Simulation summary

compound, space group, case, method, calculated band gap [eV]
ordered In0.6Al0.4As, No. 160, "+4.5% strain along the [0001] axis, no transverse cell relaxation", HSE06, 0.56
V3Cu, No. 65, under an applied pressure of 10 GPa, HSE06, 0.00
Ba2MgSe2Cl2, No. 139, using the Ba2MgS2Cl2 cell parameters, DD-RSH-CAM, 3.51
MnGaSi, No. 129, -, HISS, 1.97